{"formula": "C12H15NO2", "sg": "P21", "xc": "r²SCAN+rVV10", "electron DOS mass mde [m_0]": 4.7, "300 K effective density of conduction-band states NC [cm⁻³]": 2.6e+20, "energy offset of the second conduction band from the first [eV]": 0.23, "mh [m_0]": 14, "valence band DOS mass [m_0]": 9.5, "valence band effective density of states Nv at room temperature [cm⁻³]": 7.4e+20}